Simulation summary

[PBEsol on HSE06 geometries] GaN, Pd_Ga center, charge -1, spin 1, about Cs symmetry, nucleus: Ga with 4 N at 1.91 to 1.97 Å, 3.2 Å from the atom with the most spin, mean of 2 alike (remark: the isotropic part lacks core polarization): isotropic hyperfine parameter a(⁶⁹Ga) = -12.6 MHz, axial hyperfine coupling constant b of ⁶⁹Ga (with A∥ = a + 2b) = -0.78 MHz